DFT results

Q: What does HSE06 on r2SCAN geometries give for an O atom (bonded to 1 In, 1 Ga and 2 Zn; 2.62 Å from the defect) at interstitial H (charge -1; as H on metal; nearest metals Zn at 1.7 Å, Zn at 1.7 Å, Zn at 2.4 Å, Zn at 2.5 Å and Zn at 3.0 Å) in amorphous InGaZnO4 (cooled at 270 K/ps) (remark: such values missed their lab check; a learned potential made the glass; usually not the lowest form at this charge)?
A: The NQCC C_Q for ¹⁷O is 3.88 MHz.